{"formula": "HZO", "sg": "#65", "case": "Ar_i defect", "xc": "r2SCAN", "remark": "the guest may have taken a host atom's site", "Bader charge of the Ar atom in charge state +2 [e]": -0.02}